(110)-oriented full-Heusler Fe2MnGe surface, 6.0 Å thick film / DFT-HSE06 / DOS within ~0.2 eV of EF: 0.247 states/eV per atom / spin polarization near the Fermi level: 2.73 % / largest local magnetic moment (spin contribution): 3.846 μB
(11-20)-oriented Ga2Pd2LaBa surface (space group P-3m1), 4.5 Å thick film / BEEF-vdW (remark: doubtful) / DOS within ~0.2 eV of EF: 0.955 states/eV per atom
(110)-oriented Ir4La8Ba surface (space group C2/m), 4.1 Å thick film / vdW-DF2 / DOS within ~0.2 eV of EF: 0.967 states/eV per atom
(0001)-oriented Al2Ag4Mg surface (space group R-3m), 6.9 Å thick film / DFT-r2SCAN / DOS within ~0.2 eV of EF: 0.273 states/eV per atom
(110)-oriented Rh4Mo surface (space group I4/m), 4.3 Å thick film / DFT-r2SCAN / DOS within ~0.2 eV of EF: 1.770 states/eV per atom
(001)-oriented GaInZn surface (space group C2/m), 11.9 Å thick film / rev-vdW-DF2 (remark: doubtful) / DOS within ~0.2 eV of EF: 0.365 states/eV per atom
(100)-oriented GaVHf surface (space group P4/nmm), 5.5 Å thick film / DFT (LDA) / DOS within ~0.2 eV of EF: 1.291 states/eV per atom
MgHf2Ni2, (100) film, about 7 Å thick (on the ordered crystal's own axes) / rev-vdW-DF2 / DOS within ~0.2 eV of EF: 0.808 states/eV per atom
V2ZrB2 (space group I4/mmm) / DFT-HSE06 / DOS within ~0.2 eV of EF: 0.317 states/eV per atom
AlIr4, (100) slab, roughly 9 Å in thickness, a {310} face of the cubic parent, outermost iridium substituted with cobalt / PBEsol+SOC / DOS within ~0.2 eV of EF: 1.142 states/eV per atom / largest local magnetic moment (spin contribution): 1.647 μB / magnitude of the largest atomic orbital magnetic moment: 0.122 μB
(110)-oriented SnPdRhHf surface (space group F-43m), 4.6 Å thick film / DFT (LDA) / DOS within ~0.2 eV of EF: 0.754 states/eV per atom
(10-10)-oriented Cu3Co2Ti3 surface (space group P-62m), 11.2 Å thick film / WC / DOS within ~0.2 eV of EF: 0.896 states/eV per atom
Ir4Ni (space group R-3m) / DFT-HSE06 / DOS within ~0.2 eV of EF: 0.733 states/eV per atom
CoCu2Al4 (space group R-3m) / DFT-PBEsol / DOS within ~0.2 eV of EF: 0.459 states/eV per atom / spin polarization near the Fermi level: -12.01 % / shear modulus (VRH average): 61.20 GPa / VRH-averaged elastic modulus E: 157.7 GPa / c11: 189.7 GPa / c12: 90.66 GPa
(10-10)-oriented CuPd2Pt3 surface (space group P-3m1), 4.7 Å thick film / DFT-PBEsol / DOS within ~0.2 eV of EF: 1.546 states/eV per atom
PtCu4, (001) film, about 7 Å thick, with Co for the outermost Cu / DFT-HSE06 / DOS within ~0.2 eV of EF: 0.266 states/eV per atom / spin polarization near the Fermi level: -23.70 % / largest local magnetic moment (spin contribution): 2.434 μB